Computed values

Q: What does DFT-r2SCAN give for Nb6ON5 [I4/mmm] (remark: doubtful: the cell and its end members may not have kept one structure)?
A: The enthalpy of mixing ΔH_mix from the Pm-3m end members NbO and NbN is -64.80 meV/atom.